First-principles data

r²SCAN predicts that HfRb2Cl2I4 [C2/m, monoclinic] has an avg. distance from Rb to its 11 NNs of 3.918 Å.